First-principles data

HSE06 predicts that CsNaTiO3 (Cmcm) has an average volume per atom of 16.0 Å³ per atom.